Calculated properties

HfO(NO3)2 (space group Pbcn) by r2SCAN+rVV10 => density ρ 4.50 g/cm3, energy relative to competing phases 31 meV/atom, E_coh per atom 4.92 eV atom⁻¹
Ag3Ga2P3 (space group #143) by r2SCAN+rVV10 => density ρ 6.03 g/cm3, energy relative to competing phases 72 meV/atom, E_coh per atom 3.47 eV atom⁻¹, N(EF) 0.13 per eV per atom